DFT results

[r²SCAN] La3Pd4Ga4 (space group Immm): interband ε2 at 0.5 eV = 87, interband ε2 at 0.75 eV = 59, interband ε2 at 1 eV = 37, interband ε2 at 1.25 eV = 22, interband ε2 at 1.5 eV = 15, interband ε2 at 2 eV = 9.3
[r2SCAN+rVV10 shifted to the HSE06 gap] Ca2PbMgTe4 (space group P2/m, No. 10): calculated offset of the absorption onset above the band gap = 0.64 eV, photon energy at which the direct absorption coefficient reaches 10 μm⁻¹ = 3.05 eV, coefficient of direct absorption for 589 nm light = 0.00 per μm, ideal solar cell efficiency for a 0.5 μm thick absorber with direct absorption only = 5.9 %
[r2SCAN+rVV10] Rb3USn2S6 (space group C2/m): DOS-weighted average of E − E_VBM over occupied Sn 5s states = -5.07 eV, Sn 5p orbital occupancy per atom = 1.6, S 3p orbital occupancy per atom = 4.7, DOS-weighted average of E − E_VBM over occupied S 3p states = -2.47 eV
[r²SCAN] Ce2Re3Si5 (space group P4/mnc, No. 128): DOS at the Fermi level = 0.72 per eV per atom
[r²SCAN] Ni5Ga2Sn (space group I4/mmm): product of resistivity and electron mean free path along the least favourable axis = 13.1 ×10⁻¹⁶ Ω m²
[r²SCAN] HoNi4Au (space group F-43m, No. 216): interband ε2 at 0.5 eV = 65, interband ε2 at 0.75 eV = 48, interband ε2 at 1 eV = 53, interband ε2 at 1.25 eV = 41, interband ε2 at 1.5 eV = 39, interband ε2 at 2 eV = 24
[r²SCAN] CaRhGe (space group P4/nmm, No. 129): ωp = 3.76 eV, RMS Fermi velocity = 4.79 ×10⁵ m/s, ρ0λ product = 17.2 ×10⁻¹⁶ Ω m², minimum plasma frequency = 3.65 eV, largest intraband plasma frequency = 3.81 eV, resistivity scaling figure of merit ρλ for the best axis = 16.3 ×10⁻¹⁶ Ω m²
[r2SCAN+U] MnMoF6 (space group P-1, No. 2): elastic stiffness C11 = 33.5 GPa, elastic stiffness C12 = -5.0 GPa, elastic stiffness C13 = 18.8 GPa, elastic stiffness C22 = 32.3 GPa, elastic stiffness C23 = 20.1 GPa, elastic stiffness C33 = 60.3 GPa
[r2SCAN+U+rVV10] HfTiI6 (space group C2/m): elastic stiffness C46 = 0.7 GPa
[r2SCAN+U] LiAgNpCl6 (space group P-31c, No. 163): mean Bader effective charge QB of Li = 0.92 e, mean Bader effective charge QB of Ag = 0.69 e, mean Bader effective charge QB of Np = 2.35 e, mean Bader effective charge QB of Cl = -0.66 e
[r²SCAN] SmMgTl (space group P-62m): first-neighbor distance r(Mg–Tl) = 2.95 Å, first-neighbor distance r(Sm–Tl) = 3.26 Å
[r2SCAN+rVV10 shifted to the HSE06 gap] C10H2Ag4O8 (space group P21/c): refractive index at 589 nm for light polarized along b = 1.92, 589 nm refractive index for polarization 42° off the c-axis = 2.03, RI at 589 nm (vibration direction 40° from a) = 2.20
[r²SCAN] Ba3CaRh2O9 (space group C2/c, No. 15): Rh local moment = 0.88 Bohr magnetons
[HSE] Mn5V4O12 (space group C2/c, No. 15): max. abs. magnetic moment per Mn atom (within atomic spheres) = 4.03 Bohr magnetons, max. abs. magnetic moment per V atom (within atomic spheres) = 1.55 Bohr magnetons
[r²SCAN] YRuBN (space group P4/nmm, No. 129): abs. cross section per particle volume (small sphere in water, 400–700 nm) = 23 μm²/μm³, abs. cross section per particle volume (small sphere in water, 700–1350 nm) = 5.0 μm²/μm³
[r²SCAN] Heusler Pd2HfSn (space group Fm-3m): Pd 4d orbital occupancy per atom = 9.3, occupied Pd 4d band center relative to the Fermi level = -3.80 eV, Hf 5d orbital occupancy per atom = 2.9, occupied Hf 5d band center relative to the Fermi level = -3.06 eV, Sn 5s orbital occupancy per atom = 1.3, occupied Sn 5s band center relative to the Fermi level = -8.55 eV
[r2SCAN+rVV10] Cs2PuBr5Cl (space group I4mm, No. 107): first-neighbor distance r(Pu–Cl) = 2.59 Å, first-neighbor distance r(Pu–Br) = 2.75 Å, first-neighbor distance r(Cs–Br) = 3.84 Å
[r²SCAN] Nb4CoAs (space group P4/mcc, No. 124): unscreened free-carrier plasma energy ħω_p = 1.99 eV, minimum Drude plasma frequency over polarization directions = 1.90 eV, lowest plasmon energy = 19.67 eV, αs (opaque sample) = 40 %, visible transmittance T_vis at a film thickness of 10 nm = 14 %, hyperbolic bandwidth = 0.00 eV
[r2SCAN+rVV10] HgSb4Se7 (space group P-3m1, No. 164): energy separation ΔE to the next valence band = 0.29 eV
[r²SCAN] FeIr3 (space group P63/mmc): calculated fundamental gap including spin–orbit effects = 0.00 eV
[r²SCAN] KSr(CO3)F (space group P-6m2): ab-plane hole mass = 1.4 mₑ
[r2SCAN+rVV10] C7H6BrN3O (space group P-1, No. 2): energy separation ΔE to the next valence band = 0.00 eV
[r²SCAN] LiCa2InGe2 (space group Pnma, No. 62): elastic stiffness C11 = 86.4 GPa, elastic stiffness C12 = 24.1 GPa, elastic stiffness C13 = 20.9 GPa, elastic stiffness C22 = 113 GPa, elastic stiffness C23 = 23.4 GPa, elastic stiffness C33 = 103 GPa
[r2SCAN+rVV10] C6H10N2Na2O10S2Zn (space group P21/c, No. 14): bulk modulus = 27.7 GPa